## monoclinic Zn2SnMgTe4 (C2/m), fixed CdSnZn2Te4 cell
DFT (LDA) results
DOS near EF (about ±0.2 eV): 0.161 states/eV per atom